DFT results

HISS gives an O vacancy with added Cl near the interface of amorphous HfO2 on amorphous In3GaZn2O8 (0.5 Å into the amorphous In3GaZn2O8 from interface 1) (remark: one site in one model; shallow levels aren't counted) a thermodynamically stable charge state for all Fermi levels in the gap of amorphous In3GaZn2O8 of 1 e.
r2SCAN + Boltzmann transport with a constant relaxation time predicts that Sn5Ba3 (Cmcm, orthorhombic) (r2SCAN-relaxed structure, b < a < c) (remark: this method missed its lab check on Hall coefficients for a constant mean free path) has an initial slope dρ_H/dB of the ordinary Hall resistivity for B ∥ a at 295 K (negative if electron-like) of 9.11 ×10⁻¹⁰ m³/C, a low-field ordinary Hall constant at 295 K for a field applied along the b direction (positive if hole-like) of 11.9 ×10⁻¹⁰ m³/C, a low-field ordinary Hall coefficient R_H at 295 K for B ∥ c of -4.58 ×10⁻¹⁰ m³/C and an ordinary Hall effect (OHE) coefficient averaged over orientations at 295 K (weak field, negative for electrons) of 5.47 ×10⁻¹⁰ m³/C.
ωB97X-D3(BJ) predicts that gaseous FNO2⁺ (doublet, in loosely held pieces, cation of: nitryl fluoride) has a smallest N–O separation of 1.111 Å and an interatomic distance d(N-F) of 2.769 Å.
HSE06 on r2SCAN geometries predicts that an O atom (bonded to 2 In and 2 Zn; to 3 In and 2 Zn without the defect; 3.20 Å from the defect) at an O vacancy holding one H (charge +1; as H on metal; the missing O was bonded to 4 In; nearest metals In at 2.1 Å, In at 2.2 Å, In at 2.8 Å, Zn at 3.2 Å and In at 3.2 Å) in amorphous InZnO_x (In/Zn = 1/1) (remark: such values missed their lab check; a learned potential made the glass; includes a lasting rearrangement of the glass) has an oxygen-17 quadrupolar coupling C_Q of 5.05 MHz.
PBEsol on HSE06 geometries predicts that the model's 18 Ge atoms bonded to three Si and one Ge in the Si0.75Ge0.25 in a stack of SiO2 on unstrained Si0.75Ge0.25(001) (remark: atoms' shifts narrowly missed their lab check; one small model of the interface; the alloy is an ordered stand-in) has a mean initial-state Ge 2p binding energy shift relative to the average in the Si0.75Ge0.25 interior of -0.01 eV, a lowest value of the initial-state Ge 2p core-level shift (CLS) with the mean line inside the Si0.75Ge0.25 set to zero of -0.10 eV and a maximum Ge 2p BE shift in the initial-state approximation, referenced to the mean BE inside the Si0.75Ge0.25 of 0.07 eV.
optB88-vdW//rev-vdW-DF2 predicts that SiH3N(C(CH3)(NCH(CH3)2))(CH(CH3)2)* → iPr-amd* + SiH3* on the Si-terminated CoSi2(111) surface (iPr-amd: N,N'-diisopropylacetamidinate) (remark: not checked against measurements) has a Δ_rE for separately adsorbed species of -0.95 eV.
rev-vdW-DF2 predicts that solid Ga2Cl4H2 (molecular crystal, space group C2/c, 2 formula units per primitive cell) has a crystal density of 2.626 g/cm^3, a unit cell dimension along the unique axis of 11.895 Å and a frequency of the lowest optical mode at the Γ point of 17 cm-1.
transition-state theory on PBEsol with r2SCAN+rVV10's prefactor gives a Ru monomer at a close-packed step on Mo(110) (remark: the same calculation in r2SCAN+rVV10 missed its lab check on barriers; the prefactor is assumed, and may be tenfold off) a step-edge exchange rate per path for adatom descent at 25 °C of 0.00015 s⁻¹, a step-edge exchange rate per path for adatom descent at 100 °C of 0.26 s⁻¹, a step-edge exchange rate per path for adatom descent at 250 °C of 1300 s⁻¹ and a step-edge exchange rate per path for adatom descent at 400 °C of 140000 s⁻¹.
r2SCAN+rVV10 gives the reaction C2H2(g) → C2H2* (addition to dangling bonds; one C atom bonds to each site) at the two atoms of one dimer (bare Si and bare Si) on otherwise H-covered 3C-SiC(001)-2×1 (1.52 nm² cell) (remark: one of the step's bonds has already formed) a ZPE correction to the adsorption energy of the unreacted adsorbed state of 0.06 eV.
HSE06 + Boltzmann transport with a constant mean free path predicts that SnPb3Zr5 (P6_3/mcm, hexagonal) (after r2SCAN structural relaxation) (remark: the same calculation in r2SCAN missed its lab check; so anisotropic that a polycrystal's value can lie far from the mean) has an initial slope dρ_H/dB of the ordinary Hall resistivity for B ∥ a at 295 K (negative if electron-like) of -0.815 ×10⁻¹⁰ m³/C, a low-field ordinary Hall coefficient R_H at 295 K for B ∥ c of 5.66 ×10⁻¹⁰ m³/C and an ordinary Hall effect (OHE) coefficient averaged over orientations at 295 K (weak field, negative for electrons) of 1.34 ×10⁻¹⁰ m³/C.
LAK ΔSCF on r2SCAN geometries gives an added O atom (bonded to 4 Ti at 1.89 to 1.91 Å; 3.2 Å into the electrode from the electrode's outer plane against the amorphous HfO2) at interstitial O (3.2 Å into the electrode from the electrode's outer plane against the amorphous HfO2) in a stack of MIM capacitor with TiN(001) electrodes, amorphous HfO2 and amorphous SiO2 dielectrics and 1.7 added O per nm² (remark: atoms' shifts narrowly missed their lab check; one small model of the interface; the shift's zero is unsure by a few tenths of an eV; includes this model's interface dipole) a shift in the oxygen 1s core-electron binding energy from its mean between 3 and 5.5 Å from the metal in defect-free amorphous HfO2 of -1.03 eV.
r2SCAN + harmonic transition-state theory gives H_i diffusion in NiSi (nickel monosilicide) (Pnma, orthorhombic) (parallel to [010] (direction of maximum diffusivity), quantum tunneling not included) (remark: not checked against measurements) a log₁₀ D (D in m²/s) at 100 °C of -10.4, a log₁₀ D (D in m²/s) at 400 °C of -8.4, a log₁₀ D (D in m²/s) at 800 °C of -7.5, a diffusion activation energy Q (from the slope of the Arrhenius plot at 400 °C) of 0.32 eV and a log10 D_0 (D_0 in m²/s, T = 400 °C) of -6.0.
rev-vdW-DF2 predicts that polar α-In2Se3-type monolayer Ga2Te3 covered with a monolayer of InSe (commensurate 1×1/1×1 heterobilayer, strain applied to the polar layer, whose dipole points at InSe on its 4-fold coordinated face) (remark: not checked against measurements; rough, as the gap is nearly or fully closed) has a valence band edge E_v relative to the vacuum above the top surface of -4.688 eV and a conduction band edge E_c relative to the vacuum level on the upper side of -4.719 eV.
DFT (r2SCAN) predicts that Cl on O's site next to N on O's site in alpha-Al2O3 (R-3c) (charge +2) (remark: such values missed their lab check) has an initial-state O 1s core-level shift ΔE_B with respect to the perfect crystal for the atom at 2.4 Å from the defect centre of 0.53 eV, a mean O 1s BE shift vs. defect-free bulk in the initial-state approximation (2 atoms 2.5 Å from the defect centre, lower-valued of 2 groups at this distance) of 0.79 eV, an initial-state ΔE_B(O 1s) w.r.t. perfect crystal (one atom at r = 2.5 Å from defect center, higher-valued of 2 site types at this r) of 0.99 eV, an initial-state O 1s core-level shift ΔE_B with respect to the perfect crystal for the atom at 3.0 Å from the defect centre of 0.63 eV, an initial-state O 1s core-level shift ΔE_B with respect to the perfect crystal for the atom at 3.1 Å from the defect centre of 1.18 eV and an O 1s binding energy shift from the defect-free crystal in the initial-state approximation, for one atom 3.2 Å from the defect centre (lower value of 2 site types at this distance) of 0.69 eV.
HISS + one-dimensional multiphonon theory with HSE06 coupling gives P on O's site in monoclinic HfO2 (P21/c) (on the O site with 3 Hf neighbours at a mean 2.08 Å, net spin 0 μB at charge +3 and 1 μB at charge +2, in a metastable form at charge +3) (remark: it has rearranged away from the named sites; one charge is never the lowest (negative U); one vibration describes it poorly; other routes probably dominate; depends on where the coupling is taken; such values missed their lab check badly, and real capture can be far faster) a direct multiphonon-emission cross section for conduction-band electron capture at room temperature, q = +3 of 1.1e-18 cm².
r2SCAN with semicore states gives a Ga atom (bonded to 4 O at 1.81 to 1.91 Å) (the lower in coupling of 2 such) in amorphous GaZnO_x (Ga/Zn = 2/1) (quenched sample no. 2, free of defects) (remark: such values missed their lab check; a learned potential made the glass) a ⁷¹Ga C_Q of -20.1 MHz.
DFT (r2SCAN) gives N_O in HfZrO4 (HZO) (Pc, monoclinic) (polar orthorhombic phase, alternating Hf/Zr (001) layers, charge state +1, O site coordinated by 2 Hf (2.04–2.13 Å) and 1 Zr (2.17 Å)) (remark: such values missed their lab check, which had only other elements) an initial-state Zr 3d core-level shift ΔE_B with respect to the perfect crystal for the atom at 2.3 Å from the defect centre of 0.12 eV and an initial-state Zr 3d core-level shift ΔE_B with respect to the perfect crystal for the atom at 2.9 Å from the defect centre of 0.03 eV.
hybrid DFT (HSE06) gives interstitial O atom in the vicinity of the a-Al2O3/a-InGa3Zn2O8 interface (distance to interface 2 = 2.9 Å, in a-Al2O3, CN(O) = 2 at q = +2, CN(Al) = 3 at q = -2, E_F - E_VBM(a-InGa3Zn2O8) = 0, μ referenced to O2 molecules) (remark: one site in one model; not checked against measurements) a formation energy, charge state +2 of -0.62 eV, a formation energy, charge state +1 of -0.33 eV, a formation energy, charge state 0 of 1.27 eV, a formation energy, charge state -1 of 3.64 eV and a formation energy, charge state -2 of 5.83 eV.
ωB97M-V//ωB97X-D3(BJ) predicts that the gas-phase conversion of SiCl4 to SiCl3OCH(CH3)2 via protonolysis by CH3CH(CH3)OH with release of HCl (remark: this method missed its lab check on activation energies; part of the path wasn't followed, so the barrier may be higher) has an enthalpy of the singlet transition state relative to the separated reactants at 298 K of 53.0 kJ/mol.
PBE0-D3(BJ) predicts that the gas-phase reaction WHCl5 → WCl5 + H (remark: not checked against measurements; spin-orbit coupling is treated only roughly) has a bond dissociation enthalpy at 298 K of 135.7 kJ/mol and a reaction entropy at a temperature of 298 K and a pressure of 1 bar of 105 J/(mol K).
scalar-relativistic ωB97M-V predicts that an isolated neutral Ge–Rb atom pair (zero of energy at infinitely separated atoms, lowest electronic state obtained) (remark: not checked against measurements) has an interaction energy ΔE_int at 0.3 Å of 7680.0 eV, an interaction energy ΔE_int at 0.35 Å of 5152.7 eV, an interaction energy ΔE_int at 0.4 Å of 3604.1 eV, an interaction energy ΔE_int at 0.45 Å of 2569.1 eV, an interaction energy ΔE_int at 0.5 Å of 1883.8 eV and an interaction energy ΔE_int at 0.6 Å of 1072.1 eV.
r2SCAN+rVV10 predicts that the etch step *RhCl2 + *Cl → RhCl3(g) (the Rh is an adatom, and takes Cl from the terrace) on Rh(111) with 1.0 Cl per nm² on its terrace (0.99 nm² cell) (remark: not checked against measurements; r2SCAN+rVV10's magnetism here may be an artefact; the open-shell product is less sure) has a reaction energy to the separated products of 5.59 eV, a reaction energy of the product desorption step of 5.20 eV and a desorption energy of the gas-phase product from its most stable adsorbed configuration found of 5.27 eV.
hybrid DFT (HSE06) predicts that interstitial H in amorphous In-Ga oxide (In:Ga = 1:5) (180-atom sample no. 5, Fermi level at the conduction band minimum, against ½H2) (remark: a learned potential made the glass; the activation energy is too high, to judge by measurements) has a sum of the lowest formation energy and the long-range migration barrier, charge +1 of 0.86 eV.
RPBE predicts that Co_Si in RuSi (ruthenium monosilicide) (Pm-3m, cubic) has a local magnetic moment of the Co defect atom, positive when parallel to the cell's total moment of 1.70 Bohr magnetons.
HSE06 on r2SCAN+rVV10 geometries predicts that antipolar orthorhombic (Pbca) ZrO2 with Sr on 6.25% of the cation sites and compensating vacancies on 3.12% of the O sites, with the dopants filling adjacent cation planes in turn, normal to the polar phase's c axis (Zr30Sr2O62 supercell, cell shape and volume relaxed to zero stress) (remark: not checked against measurements) has a calculated electronic band gap (counting any defect levels) of 5.22 eV.
transition-state theory on r2SCAN+rVV10 gives the reaction NH2* + BuSH → SBu* + NH3 (BuSH = butanethiol) on amorphous Si3N4 with 4.3 NH2 and 4.3 NH per nm² (1.16 nm² cell, gas at 10 Pa) (remark: not checked against measurements; its edge-sharing tetrahedra may be unusually reactive; one patch of a glass that a learned potential made; the slab has a lower form) an E_A (Arrhenius) for volatile product desorption at 250 °C of 0.43 eV, a log10 of the prefactor of desorption of the gaseous product in s⁻¹ at 250 °C of 14.9 and a decadic logarithm of the rate constant for release of the gaseous product from the surface in s⁻¹ at 250 °C of 10.7.
r2SCAN+rVV10 gives layered hexagonal phase of Al0.75Sc0.25N with silicon on 6.25% of the cation sites and a compensating cation-vacancy concentration of 2.08% of those sites, constrained to stay flat (stress-free, Al32Sc12Si3N48 SQS supercell, one configuration) an effective coordination number of aluminum of 4.5, a mean bond length at Al sites of 1.960 Å, an effective coordination number of scandium of 4.8, a mean bond length at Sc sites of 2.099 Å, an effective coordination number of silicon of 3.9 and a mean bond length at Si sites of 1.806 Å.
PBE0-D3(BJ)//ωB97X-D3(BJ) predicts that gaseous CH2Br (name: bromomethyl radical) has an adiabatic ionization energy of 8.72 eV.
RPBE//rev-vdW-DF2 gives the Ta(CH3C(CH2)CH3)I4 surface species on the Al-terminated (110) facet of Al3Ta (remark: the same calculation in rev-vdW-DF2 missed its lab check) a formation energy (reference phases: Ta(s), CH4(g), HI(g), H2(g)) of 1.12 eV.
hybrid DFT (HSE06) predicts that Na_Ga in beta-gallium oxide (energetically preferred configuration in each charge state) (remark: not checked against measurements) has a double acceptor level (2-/1-) above E_v of 1.42 eV, a linear pressure coefficient of ε(-1/-2) − E_VBM of 1 meV/GPa and a pressure coefficient of the depth of the (-1/-2) charge transition level below the conduction band edge of 46 meV/GPa.
scalar-relativistic r2SCAN predicts that an isolated neutral Sc–Ru atom pair (interaction energy as a fraction of the bare internuclear repulsion, lowest state identified) (remark: not checked against measurements) has a screening function at r = 0.6 Å of 0.0409, a screening function at r = 0.7 Å of 0.0276, a screening function at r = 0.8 Å of 0.0179, a screening function at r = 0.9 Å of 0.0116, a screening function at r = 1 Å of 0.00757 and a screening function at r = 1.1 Å of 0.00486.
r2SCAN + spin-orbit coupling predicts that AlB2-type Ga2Ca (after r2SCAN structural relaxation) (remark: the lattice has imaginary phonons at 295 K in one or more functionals) has a G/A (ballistic) across (0001) of 0.459 ×10¹⁵ S/m², a G/A (ballistic) across (10-10) of 0.453 ×10¹⁵ S/m², a G/A (ballistic) across (11-20) of 0.456 ×10¹⁵ S/m² and a G/A (ballistic) across (10-11) of 0.458 ×10¹⁵ S/m².